DFT results

* RbCuIrBr6 in C2, No. 5: r2SCAN+rVV10 ⟨q_Bader⟩(Rb) 0.86 e, ⟨q_Bader⟩(Cu) 0.83 e, ⟨q_Bader⟩(Ir) 0.74 e, ⟨q_Bader⟩(Br) -0.41 e
* Y6CoCu5 in Immm: r2SCAN meta-GGA ⟨q_Bader⟩(Y) 1.49 e, ⟨q_Bader⟩(Co) -1.54 e, ⟨q_Bader⟩(Cu) -1.49 e
* Pd4Cu2Au5 in C2/m, No. 12: r2SCAN meta-GGA ⟨q_Bader⟩(Pd) -0.03 e, ⟨q_Bader⟩(Cu) 0.35 e, ⟨q_Bader⟩(Au) -0.11 e
* BaAg2Ga2 in I4/mmm: r2SCAN meta-GGA ⟨q_Bader⟩(Ba) 1.28 e, ⟨q_Bader⟩(Ag) -0.46 e, ⟨q_Bader⟩(Ga) -0.17 e
* C28H36N2 in P-1, No. 2: r2SCAN+rVV10 ⟨q_Bader⟩(C) 0.06 e, ⟨q_Bader⟩(H) 0.03 e, ⟨q_Bader⟩(N) -1.34 e
* Ca2Ni3AlGe4 in P-4m2: r2SCAN meta-GGA ⟨q_Bader⟩(Ca) 1.38 e, ⟨q_Bader⟩(Ni) -0.48 e, ⟨q_Bader⟩(Al) 1.70 e, ⟨q_Bader⟩(Ge) -0.76 e
* Ni2AgIn2 in P4/mbm, No. 127: r2SCAN meta-GGA ⟨q_Bader⟩(Ni) -0.36 e, ⟨q_Bader⟩(Ag) -0.13 e, ⟨q_Bader⟩(In) 0.43 e
* orthorhombic Cu2GeSe3: r2SCAN meta-GGA ⟨q_Bader⟩(Cu) 0.43 e, ⟨q_Bader⟩(Ge) 0.91 e, ⟨q_Bader⟩(Se) -0.59 e
* Fe2Pt8Ga in C2/m, No. 12: r2SCAN meta-GGA ⟨q_Bader⟩(Fe) 0.97 e, ⟨q_Bader⟩(Pt) -0.36 e, ⟨q_Bader⟩(Ga) 0.94 e
* In2TiTa2Se6 in C2/m, No. 12: r2SCAN+rVV10 ⟨q_Bader⟩(In) 0.51 e, ⟨q_Bader⟩(Ti) 1.62 e, ⟨q_Bader⟩(Ta) 1.57 e, ⟨q_Bader⟩(Se) -0.96 e
* Zn4Se3S in R3m: r2SCAN meta-GGA ⟨q_Bader⟩(Zn) 0.87 e, ⟨q_Bader⟩(Se) -0.83 e, ⟨q_Bader⟩(S) -0.96 e
* ZrPd5Si in P4/mmm, No. 123: r2SCAN meta-GGA ⟨q_Bader⟩(Zr) 1.83 e, ⟨q_Bader⟩(Pd) -0.54 e, ⟨q_Bader⟩(Si) 0.85 e
* MgCu4Sn-type LaMgNi4: r2SCAN meta-GGA ⟨q_Bader⟩(La) 1.14 e, ⟨q_Bader⟩(Mg) 1.51 e, ⟨q_Bader⟩(Ni) -0.66 e
* Ti5Ta2Rh in Fmm2, No. 42: r2SCAN meta-GGA ⟨q_Bader⟩(Ti) 0.88 e, ⟨q_Bader⟩(Ta) -1.15 e, ⟨q_Bader⟩(Rh) -2.10 e
* HgAlCl5 in P-1, No. 2: r2SCAN+rVV10 ⟨q_Bader⟩(Hg) 0.97 e, ⟨q_Bader⟩(Al) 2.46 e, ⟨q_Bader⟩(Cl) -0.69 e
* Cu9Au2Zn in P4/mmm, No. 123: r2SCAN meta-GGA ⟨q_Bader⟩(Cu) 0.10 e, ⟨q_Bader⟩(Au) -0.59 e, ⟨q_Bader⟩(Zn) 0.24 e
* Sr3Si4 in Immm, No. 71: r2SCAN meta-GGA ⟨q_Bader⟩(Sr) 1.28 e, ⟨q_Bader⟩(Si) -0.96 e
* Cs2PbBr2Cl4 in I4/mmm, No. 139: r2SCAN+rVV10 ⟨q_Bader⟩(Cs) 0.87 e, ⟨q_Bader⟩(Pb) 1.64 e, ⟨q_Bader⟩(Br) -0.49 e, ⟨q_Bader⟩(Cl) -0.60 e
* La2AgSnSe5 in Cmc21: r2SCAN+rVV10 ⟨q_Bader⟩(Ag) 0.22 e, ⟨q_Bader⟩(La) 1.83 e, ⟨q_Bader⟩(Sn) 1.09 e, ⟨q_Bader⟩(Se) -0.99 e
* Ni2PdSi4 in R-3m, No. 166: r2SCAN meta-GGA ⟨q_Bader⟩(Ni) -0.97 e, ⟨q_Bader⟩(Pd) -0.45 e, ⟨q_Bader⟩(Si) 0.60 e
* Sc4Hf2C3S3 in C2/c, No. 15: r2SCAN meta-GGA ⟨q_Bader⟩(Sc) 1.72 e, ⟨q_Bader⟩(Hf) 1.99 e, ⟨q_Bader⟩(C) -2.21 e, ⟨q_Bader⟩(S) -1.41 e
* Li6Br5Cl in C2/m, No. 12: r2SCAN meta-GGA ⟨q_Bader⟩(Li) 0.91 e, ⟨q_Bader⟩(Br) -0.91 e, ⟨q_Bader⟩(Cl) -0.93 e
* YTi2In4 in I4/mmm, No. 139: r2SCAN meta-GGA ⟨q_Bader⟩(Y) 1.55 e, ⟨q_Bader⟩(Ti) 0.93 e, ⟨q_Bader⟩(In) -0.86 e
* Sr2(CN2)ICl in Cm, No. 8: r2SCAN meta-GGA ⟨q_Bader⟩(Sr) 1.62 e, ⟨q_Bader⟩(C) 1.71 e, ⟨q_Bader⟩(N) -1.67 e, ⟨q_Bader⟩(I) -0.78 e, ⟨q_Bader⟩(Cl) -0.84 e
* AgGa4S7 in Pmn21, No. 31: r2SCAN+rVV10 ⟨q_Bader⟩(Ag) 0.44 e, ⟨q_Bader⟩(Ga) 1.31 e, ⟨q_Bader⟩(S) -0.81 e
* elpasolite Cs2NaBiCl6: r2SCAN+rVV10 ⟨q_Bader⟩(Cs) 0.89 e, ⟨q_Bader⟩(Na) 0.88 e, ⟨q_Bader⟩(Bi) 1.77 e, ⟨q_Bader⟩(Cl) -0.74 e
* CeCuSe2 in P21/c: r2SCAN meta-GGA ⟨q_Bader⟩(Ce) 1.79 e, ⟨q_Bader⟩(Cu) 0.34 e, ⟨q_Bader⟩(Se) -1.07 e
* IrTe6Br3 in R-3c, No. 167: r2SCAN+rVV10 ⟨q_Bader⟩(Ir) -0.32 e, ⟨q_Bader⟩(Te) 0.30 e, ⟨q_Bader⟩(Br) -0.49 e
* MgNi7As2 in I4/mmm, No. 139: r2SCAN meta-GGA ⟨q_Bader⟩(Mg) 1.59 e, ⟨q_Bader⟩(Ni) -0.16 e, ⟨q_Bader⟩(As) -0.24 e
* Ca2Rh3Ir in P63/mmc, No. 194: r2SCAN meta-GGA ⟨q_Bader⟩(Ca) 1.34 e, ⟨q_Bader⟩(Rh) -0.62 e, ⟨q_Bader⟩(Ir) -0.81 e
* Gd-211 (BaGd2CuO5): r2SCAN+U ⟨q_Bader⟩(Ba) 1.55 e, ⟨q_Bader⟩(Gd) 2.10 e, ⟨q_Bader⟩(Cu) 1.07 e, ⟨q_Bader⟩(O) -1.36 e
* La2Te4SO14 in P-1: r2SCAN meta-GGA ⟨q_Bader⟩(La) 2.29 e, ⟨q_Bader⟩(Te) 2.41 e, ⟨q_Bader⟩(S) 4.07 e, ⟨q_Bader⟩(O) -1.31 e